Crystal, Symmetry, Method, Theoretical lowest direct bandgap [eV]
Ag2CaCl4, C2/m, DD-r2SCANH, 5.159